formula & space group & method & wavenumber of the lowest-lying optical phonon at the Brillouin zone centre (negative if imaginary) [cm-1] \\
\hline
AlGaNSb & Cc, no. 9 & DFT (PBEsol) & 85.39 \\